DFT results

| compound | space group | functional | result |
|---|---|---|---|
| Mg2O5Te | Cmcm | DD-RSH-CAM with spin-orbit coupling | calculated band gap 6.39 eV |
| Cu2HgSiSeS3 | Cm | DD-r²SCANH with spin-orbit coupling | calculated band gap 1.29 eV |
| HHfPd | Cmcm | r2SCAN meta-GGA | formation energy -0.53 eV/atom |
| Au3InBi2 | Cmcm | r2SCAN meta-GGA | density 12.62 g/cm³; energy above competing phases -1 meV/atom; cohesive energy 2.98 eV/atom; states at Fermi level 0.33 per eV per atom |